GGA-PBEsol predicts that Pb3S4Zn in R-3m has a volume of 23.0 A^3/atom.
GGA-PBEsol predicts that InScO3 in Cm (on the lattice of InGaO3) has a directional harmonic mean hole mass ⟨1/m_h*⟩⁻¹ of 1.691 m0.
MACE-MPA-0 (machine-learned potential) predicts that RuCoAl2 in P4mm has an elastic tensor component C44 of 120.2 GPa, an isotropic Poisson ratio (VRH) of 0.244, a polycrystalline longitudinal elastic wave velocity v_l of 6.965 km/s, a polycrystalline transverse sound velocity of 4.054 km/s and an elastic Debye temperature θ_D of 574.5 K.
PET-MAD-S 1.6 (machine-learned potential) gives FeLiP in P4/nmm (+3% strain applied along the [001] axis) a volume of 13.4 A^3/atom.
r2SCAN+D4 predicts that MgHgCl4 in P-4m2 (at 2 GPa) has a volume of 23.1 A^3/atom.
GGA-PBE gives TlInAs2 in P4/mmm a calculated bandgap of 0.00 eV.
RPBE gives Sc2Y3In3O12 in R3 an average electron effective mass of 0.42 m0.
LDA predicts that a sheet of Sc2Te3 (+2% uniaxial strain along a shortest lattice vector) (remark: doubtful) has an average electron effective mass of 0.45 m0.